Computed values

compound; space group; case; functional; remark; result
Ni substituting for Hf in free-standing monolayer 1T-HfS2; -; -; HSE06; such values missed their lab check; "(-/2-) level relative to the valence band maximum 1.25 eV; (-/2-) level's depth below the conduction band minimum 0.93 eV; (-1/-2) charge transition level relative to the vacuum level -5.81 eV"
InGaZnO4 in the amorphous phase; -; "O atom (bonded to 1 In, 1 Ga and 1 Zn; 2.85 Å from the defect) at interstitial H (charge -1; as H on metal; nearest metals Ga at 1.8 Å, In at 2.0 Å, Zn at 2.3 Å, Ga at 2.9 Å and In at 3.2 Å)"; r2SCAN; "such values missed their lab check; a learned potential made the glass; usually not the lowest form at this charge; includes a lasting rearrangement of the glass"; "electric quadrupole coupling constant C_Q of the O-17 nucleus -3.31 MHz; asymmetry parameter of the nuclear quadrupole interaction 0.86"
β-phase Si3N4 (0001) surface with areal densities of 6.0 NH2/nm² and 6.0 NH/nm²; -; "band of the bend of NH bonded to two Si (the higher in wavenumber of 2 such; one mode per cell) at the reacting site before the step N-H* + SiMe3Cl → N-SiMe2Cl* + CH4, lateral cell size 1.5 nm²"; PBEsol; "not checked against measurements; rough, from few k-points"; in-plane IR intensity per cell (x + y) 190 km/mol
Si(100)-(2×1) surface with all dimers doubly occupied by F (one per dimer atom); -; one impact of a neutral 5 eV H atom, incident along the normal, on a line that passes 1.31 Å from Si 2.5 Å below the top and 0.63 Å from Si 3.9 Å below the top, slab at 0 K, depths below the host's highest atom, negative above it; r2SCAN molecular dynamics; one trajectory, not a mean; "E_kin,slab(t = 0.3 fs) 0.00 eV; E_kin,slab(t = 2.3 fs) 0.00 eV; E_kin,slab(t = 4.4 fs) 0.00 eV; E_kin,slab(t = 6.4 fs) 0.00 eV; E_kin,slab(t = 8.5 fs) 0.00 eV; E_kin,slab(t = 10.5 fs) 0.00 eV"
LaZn4; Cmcm; r2SCAN-relaxed structure, c < a < b; HSE06 + Boltzmann transport with a constant relaxation time; the same calculation in r2SCAN missed its lab check on Hall coefficients for a constant mean free path; "ordinary R_H at 295 K (H ∥ a, low-field limit, negative if electron-like) 3.41 ×10⁻¹⁰ m³/C; ordinary Hall coefficient R_0 at 295 K in a weak field parallel to b (negative for electron-like carriers) -2.22 ×10⁻¹⁰ m³/C; ordinary part of the weak-field Hall coefficient at 295 K for H//c (R_H < 0 if electron-like) -1.43 ×10⁻¹⁰ m³/C; 295 K ordinary Hall coeff. (low field, avg. over directions, − for electrons, + for holes) -0.079 ×10⁻¹⁰ m³/C"
single Ru adatom on one layer of pseudomorphic Ag on W(110); -; -; transition-state theory on r2SCAN+rVV10; "not checked against measurements; the clean slab's structure differs between functionals; the added element's arrangement is assumed"; "single-path hopping rate in the most favourable direction at 25 °C 4.3e+07 s⁻¹; single-path hopping rate in the most favourable direction at 100 °C 3.8e+08 s⁻¹; single-path hopping rate in the most favourable direction at 250 °C 4.6e+09 s⁻¹; single-path hopping rate in the most favourable direction at 400 °C 1.8e+10 s⁻¹"
adsorbed Ti(CH2)(CH3) on Al-terminated Al3Ti(110); -; -; r2SCAN+rVV10//rev-vdW-DF2; "the same calculation in rev-vdW-DF2 missed its lab check; may include the slab's own magnetism"; formation energy E_f with respect to solid titanium and gaseous CH4 and H2 0.81 eV
gas-phase dissociative electron attachment e⁻ + B(NHMe)3 → B(NHMe)2 + NHMe⁻; -; -; r2SCAN-D4//ωB97X-D3(BJ); not checked against measurements; thermodynamic threshold energy at 0 K 4.43 eV
amorphous SiO2 with 4.1 OH/nm²; -; "MoCl5 adsorbed on a full inhibitor layer of benzotriazole (bound by benzotriazole + OH* → C6H4N3* + H2O; 2.1 per nm²), less one molecule per cell,, lateral cell area: 1.45 nm²"; transition-state theory on optB88-vdW//r2SCAN+rVV10; "not checked against measurements; one patch of a glass that a learned potential made; the reference layer relaxed to a lower form; the slab has a lower form; with estimated vibrations"; "molecular desorption activation energy from the local Arrhenius slope at 400 °C 1.09 eV; log10 of the molecular desorption rate constant in s⁻¹ at 250 °C 7.4; log10 of the molecular desorption rate constant in s⁻¹ at 400 °C 9.8; log10 of the molecular desorption rate constant in s⁻¹ at 550 °C 11.2"
reaction Ru(acac)2(CO)2* → Ru(acac)2(CO)* + CO* on Ru(0001) precovered with 5.7 NH per nm²; -; 1.59 nm² cell, acac: acetylacetonate; rev-vdW-DF2; -; "stretched Ru-C bond length in the TS geometry (bond breaking) 2.67 Å; rigid-slab imaginary frequency at the first-order saddle point, given as a positive number 77 1/cm; net atomic Bader charges summed over the adsorbate in the transition state -1.31 e; zero-point energy contribution to the forward activation barrier -0.01 eV"
splitting of chemisorbed SiH2Cl into adsorbed SiHCl and a hydrogen adatom on Si-terminated NbSi2(10-12); -; -; harmonic transition-state theory on optB88-vdW//rev-vdW-DF2; the same calculation in rev-vdW-DF2 missed its lab check on barriers; "base-10 logarithm of the forward reaction rate constant in s⁻¹ at 200 °C 12.1; base-10 logarithm of the forward reaction rate constant in s⁻¹ at 300 °C 12.3; base-10 logarithm of the forward reaction rate constant in s⁻¹ at 400 °C 12.5; log10 of the reverse rate coefficient in s⁻¹ per surface site at 300 °C, for unit coverages of the reacting species 8.5"
isolated neutral S–Pd atom pair; -; state: lowest found, energy reference: free atoms; scalar-relativistic ωB97M-V; not checked against measurements; interaction energy at a separation of 2 Å -2.227 eV
Si32P4O74 model of phosphosilicate glass with one phosphorus atom per eight silicon atoms; -; reaction P-O + H2 → P-H + H-O of one molecule with one P-O bond, product of attack on a representative 1.59 Å P–O bond, attacked P initially coordinated by 4 O, leaving O by 2 P at 133° to that bond; r2SCAN+rVV10; the glass is a bond-switching model; "Bader effective charge of the P being attacked 3.50 e; Bader charge q(O) of the leaving atom -1.45 e; net atomic charge of the molecule's attacking H from Bader analysis -0.48 e; AIM charge on the hydrogen atom being transferred 0.68 e"
indium zinc oxide (amorphous, 5 In per 1 Zn); -; "O vacancy (charge +1; the missing O was bonded to 3 In; nearest metals In at 1.8 Å, In at 2.0 Å, In at 2.2 Å, In at 3.6 Å and In at 3.6 Å)"; HSE06 on r2SCAN geometries; "not checked against measurements; a learned potential made the glass; this form is never the stable one in HSE06"; "standard deviation of the full EPR spectrum due to In, Ga and H hyperfine splittings 282.5 mT; residual In, Ga and H hyperfine-induced ESR width without the dominant nucleus (SD of the full spectrum about its centre) 22.8 mT; effective fraction of the ~170-atom cell over which the spin is delocalised (participation ratio) 0.049"
removal of one neutral chlorine atom from gaseous GeCl2(NH2)⁻ to leave GeCl(NH2)⁻; -; -; ωB97M-V//ωB97X-D3(BJ); not checked against measurements; dissociation energy at 0 K 4.53 eV
polar dissociation of an isolated GeFBr2 molecule to GeFBr⁺ and Br⁻ by electron impact; -; -; PBE0-D3(BJ)//ωB97X-D3(BJ); not checked against measurements; thermodynamic threshold energy at 0 K 8.46 eV